a-Ga-Zn-O (cation ratio Ga:Zn = 1:2), Zn atom (neighbours O at 1.88, 1.98 and 2.20 Å; H at 1.94 Å; nearest metal Zn at 2.59 Å; 1.68 Å from the defect) at an O vacancy holding one H (charge 0; as H on metal; the missing O was bonded to 1 Ga and 3 Zn; nearest metals Zn at 1.7 Å, Zn at 2.0 Å, Zn at 2.1 Å, Ga at 2.2 Å and Zn at 3.3 Å) | DFT (r2SCAN) (remark: not checked against measurements; a learned potential made the glass; the isotropic part lacks core polarization; this form is never the stable one in HSE06) | isotropic ⁶⁷Zn hyperfine coupling constant: 113 MHz | ⁶⁷Zn hyperfine coupling Axx (smallest-magnitude principal value): 104 MHz | principal ⁶⁷Zn hyperfine coupling constant of intermediate magnitude: 111 MHz | ⁶⁷Zn HFC tensor principal value of greatest magnitude: 125 MHz